Computed values

ordered ScAl0.5In0.5O3 in Cm, No. 8 was studied in MACE-MPA-0 (machine-learned potential) (remark: doubtful: the cell and its end members may not have kept one structure), where its ΔE_mix vs. C2/m ScAlO3 and C2/m ScInO3 equals 43.07 meV atom⁻¹.